Compound & Space group & System & Functional & Remark & Average DOS within approximately ±0.4 eV of the Fermi level [states/eV per atom] \\
\hline
cubic Ti6IrPd & Pm-3, #200 & - & HSE06 hybrid DFT & - & 0.953 \\
Sc4AsSb2Bi & P2/m & - & HSE06 hybrid DFT & - & 0.122 \\
cubic LaYRu4 & F-43m, #216 & - & DFT-LDA & - & 1.388 \\
PtIn2 & Fm-3m & - & r2SCAN meta-GGA & - & 0.404 \\
tetragonal MnGaSi & I4/mmm, #139 & neutral O at an interstitial site (O(i)), cell size N_atoms = 30 & HSE06 hybrid DFT & - & 0.224 \\
monoclinic Pt7Ag5 & C2/m, #12 & - & DFT (PBEsol) & - & 0.658 \\
cubic Ta3Ru & Fm-3m, #225 & neutral antisite Ta on the Ru sublattice (Ta(Ru)), cell size N_atoms = 32 & TM & - & 0.669 \\
ScIr2In & Fm-3m & - & r2SCAN+SOC & doubtful: the average over energy may be far from the value at the Fermi level itself, and can even change the other way & 0.295 \\
trigonal NbMo2Se2Te4 & P3m1, #156 & neutral Te monovacancy (V(Te)) (site 3 of 4), cell size N_atoms = 36 & HSE06 hybrid DFT & doubtful: the cells may differ in a second way, such as a distortion that only some of them made, so their differences needn't come from the stated change & 0.302 \\
trigonal Pd2TeSe6 & P-31m, #162 & substitutional Ni impurity at the Pd site (Ni(Pd)), 1 in every 6 substituted & r2SCAN meta-GGA & - & 0.476 \\
triclinic SrAu3Si2 & P-1, #2 & substitutional Ga impurity at the Si site (Ga(Si)) (6-fold site), 1 in every 8 substituted & DFT (PBEsol) & - & 0.370 \\
rhombohedral Au6In & R-3, #148 & - & v2-sregTM & - & 0.295 \\